CsBH2F2 (P-4m2), Pmm2 order with 67% unlike pairs
functional: GGA-PBEsol
electron effective mass: 0.81 m_0

CsK2AsO4 (No. 121), uniaxial strain ε = +1% along [110]
functional: HSE06 hybrid DFT
electron effective mass: 0.43 m_0

Rb2AgBr7 (No. 139)
functional: HSE06 hybrid DFT
electron effective mass: 0.32 m_0

Sc3GaAl2N6 (No. 8), +1.6% [001] uniaxial strain, lateral dimensions fixed
functional: BLYP
electron effective mass: 0.85 m_0

C2H4N2O2 (P21/c)
functional: r2SCAN+D3(BJ)
electron effective mass: 1.26 m_0

C12H10I2ZnN2O4 (P-1)
functional: vdW-DF-C09
electron effective mass: 2.67 m_0

Ag2CdSiS2Se2 (No. 5)
functional: TASK
electron effective mass: 0.22 m_0

LiNiO6I (P312)
functional: GGA-PBEsol
electron effective mass: 2.41 m_0

As4N6O (No. 58)
functional: r2SCAN meta-GGA
electron effective mass: 0.34 m_0

Bi3NbO7 (No. 20), biaxial ε_∥ = +1.6%, (010) plane
functional: r2SCAN meta-GGA
electron effective mass: 0.65 m_0

BaAl4O7 (No. 15), +3.6% [001] uniaxial strain, lateral dimensions fixed
functional: GGA-PBEsol
electron effective mass: 0.41 m_0

CoPS (No. 29)
functional: mBJ
electron effective mass: 2.49 m_0

KNaZnCdSbAs (P3m1)
functional: r2SCAN+D3(BJ)
electron effective mass: 0.06 m_0

SiCl3 (R-3), -0.8% biaxial strain in the (0001) plane
functional: optB88-vdW
remark: doubtful
electron effective mass: 1.57 m_0

Zr2PtNiGe2 (No. 160)
functional: r2SCAN meta-GGA
electron effective mass: 1.33 m_0

MgB2GeO6 (No. 148), under +1.5% shear between [1-100] and [0001]
functional: TM
electron effective mass: 1.06 m_0